First-principles data

compound, space group, case, functional, result
ordered Sb2Se0.75S2.25, P-1, "Se 3d, reference: 2H-NbSe2, in space group 194", r2SCAN, binding energy relative to the valence band maximum 53.17 eV; core-electron binding energy shift (ΔCEBE) 0.07 eV; initial-state component of the XPS chemical shift -0.08 eV; screening correction to the initial-state core-level shift 0.15 eV
copper zinc tin sulphide, Pmn2_1, "Zn 2p, reference: zinc, in space group 194", r2SCAN, binding energy relative to the valence band maximum 1022.01 eV; core-electron binding energy shift (ΔCEBE) 0.21 eV; initial-state component of the XPS chemical shift -0.76 eV; screening correction to the initial-state core-level shift 0.97 eV
ordered Mg0.5Zn0.5O, Pna2_1, Zn 2p3/2, HSE06, binding energy relative to the valence band maximum 1016.11 eV
ordered GaAs0.875P0.125, F-43m, Ga 2p3/2, HSE06, binding energy relative to the valence band maximum 1113.69 eV
BaSiO3, P212121, "Ba 3d core level, reference: barium, in space group 229", r2SCAN, binding energy relative to the valence band maximum 778.15 eV; core-electron binding energy shift (ΔCEBE) -2.35 eV; initial-state component of the XPS chemical shift -4.73 eV; screening correction to the initial-state core-level shift 2.38 eV
beta-zinc pyrovanadate, C2/m, "V 2p, reference: vanadium, in space group 229", r2SCAN, binding energy relative to the valence band maximum 514.59 eV; core-electron binding energy shift (ΔCEBE) 2.49 eV; initial-state component of the XPS chemical shift 0.83 eV; screening correction to the initial-state core-level shift 1.66 eV
AgCd2GaS4, Pmn21, "Cd 3d core level, reference: cadmium, in space group 194", r2SCAN, binding energy relative to the valence band maximum 404.35 eV; core-electron binding energy shift (ΔCEBE) -0.85 eV; initial-state component of the XPS chemical shift -1.98 eV; screening correction to the initial-state core-level shift 1.13 eV
distrontium stannate, Cmce, "Sn 3d, reference: white tin, in space group 141", r2SCAN, binding energy relative to the valence band maximum 484.05 eV; core-electron binding energy shift (ΔCEBE) -0.85 eV; initial-state component of the XPS chemical shift -2.69 eV; screening correction to the initial-state core-level shift 1.84 eV
Sn4C2O12P2, P2_1/c, P 2p3/2, HSE06, binding energy relative to the valence band maximum 131.46 eV
In2Mg2Se5, P-3m1, "Se 3d, reference: 2H-NbSe2, in space group 194", r2SCAN, binding energy relative to the valence band maximum 53.29 eV; core-electron binding energy shift (ΔCEBE) 0.19 eV; initial-state component of the XPS chemical shift -0.60 eV; screening correction to the initial-state core-level shift 0.79 eV
Sr3SiO5, P4/ncc, O 1s core level, HSE06, binding energy relative to the valence band maximum 527.31 eV
BaCu2S2, Pnma, S 2p3/2 core level, HSE06, binding energy relative to the valence band maximum 161.13 eV
ordered Ga0.25Al0.75N, Pmn2_1, "Al 2p, reference: aluminium, in space group 225", r2SCAN, binding energy relative to the valence band maximum 71.37 eV; core-electron binding energy shift (ΔCEBE) -1.33 eV; initial-state component of the XPS chemical shift -3.15 eV; screening correction to the initial-state core-level shift 1.82 eV
AsS2, P2_1, "S 2p, reference: 2H-TaS2, in space group 194", r2SCAN, binding energy relative to the valence band maximum 161.64 eV; core-electron binding energy shift (ΔCEBE) 0.83 eV; initial-state component of the XPS chemical shift 0.42 eV; screening correction to the initial-state core-level shift 0.41 eV
SnPbTe2, P4/mmm, Sn 3d5/2, HSE06, binding energy relative to the valence band maximum 483.33 eV
InSbS3, Pnma, "Sb 3d core level, reference: antimony, in space group 166", r2SCAN, binding energy relative to the valence band maximum 528.55 eV; core-electron binding energy shift (ΔCEBE) 0.35 eV; initial-state component of the XPS chemical shift -0.50 eV; screening correction to the initial-state core-level shift 0.86 eV
BiCuOSe, P4/nmm, "Cu 2p core level, reference: copper, in space group 225", r2SCAN, binding energy relative to the valence band maximum 932.30 eV; core-electron binding energy shift (ΔCEBE) -0.40 eV; initial-state component of the XPS chemical shift -1.31 eV; screening correction to the initial-state core-level shift 0.91 eV
yttrium orthoscandate, Pnma, Y 3d5/2, HSE06, binding energy relative to the valence band maximum 153.36 eV
B-tantalum(V) oxide, C2/c, "O 1s, reference: IrO2, in space group 136", r2SCAN, binding energy relative to the valence band maximum 528.01 eV; core-electron binding energy shift (ΔCEBE) -1.99 eV; initial-state component of the XPS chemical shift -3.40 eV; screening correction to the initial-state core-level shift 1.41 eV
InAl3Sb4, P-43m, "In 3d core level, reference: indium, in space group 139", r2SCAN, binding energy relative to the valence band maximum 443.92 eV; core-electron binding energy shift (ΔCEBE) 0.02 eV; initial-state component of the XPS chemical shift -0.41 eV; screening correction to the initial-state core-level shift 0.43 eV
Mg3V2O8, Cmce, "V 2p core level, reference: vanadium, in space group 229", r2SCAN, binding energy relative to the valence band maximum 514.56 eV; core-electron binding energy shift (ΔCEBE) 2.46 eV; initial-state component of the XPS chemical shift 0.27 eV; screening correction to the initial-state core-level shift 2.18 eV
tetragonal AISe, -, In 3d5/2, HSE06, binding energy relative to the valence band maximum 441.55 eV
Al3CuP2Se2, P-4m2, Se 3d5/2, HSE06, binding energy relative to the valence band maximum 53.31 eV
GaInO3, R-3, In 3d5/2, HSE06, binding energy relative to the valence band maximum 439.22 eV